Calculated properties

IrF3/IrSi(011), Si-terminated, axes b < a < c | rev-vdW-DF2 (remark: some starts fell apart, so it may be short-lived) | nearest surface Si distance from adsorbate Ir: 2.51 Å | shortest Ir_ads–Ir_surf distance: 2.74 Å | nearest surface Si distance from adsorbate F: 1.74 Å | largest Ir-F bond length inside the adsorbate: 2.09 Å